{"compound": "LuCl3", "system": "2D sheet", "method": "GGA-PBEsol", "remark": "doubtful", "ionization potential (IP) [eV]": 8.28}